Formula	Space group	System	Functional	Result
YAlTeO₆	P3̄1c	for T = 600 K	DFT-r2SCAN	lattice thermal conductivity κL of an individual 100 nm crystallite along the a axis 4.7 W/m·K; κL ∥ b (within one 100 nm grain) 4.7 W/m·K; κL along c in a single 100 nm grain 3.6 W/m·K
SrGaPO	P6₃mc	holes	r2SCAN+SOC	S (300 K, doping 1e+18 cm⁻³) 493 μV K⁻¹; S (300 K, doping 1e+19 cm⁻³) 304 μV K⁻¹; S (300 K, doping 1e+20 cm⁻³) 153 μV K⁻¹; S (300 K, doping 1e+21 cm⁻³) 42 μV K⁻¹